Computed values

1. Cu2InBTe2Se2 [No. 1]: DFT (r2SCAN) theoretical Eg^dir 0.883 eV
2. InAlTe3 [No. 11], at the lattice parameters of BiAlTe3: SCAN0 theoretical Eg^dir 2.005 eV
3. HgBi2F8 [No. 12]: DFT-PBEsol theoretical Eg^dir 3.393 eV
4. Sc3InN4 [P4/mmm], +1% uniaxial strain along [001]: hybrid DFT (HSE06) theoretical Eg^dir 1.398 eV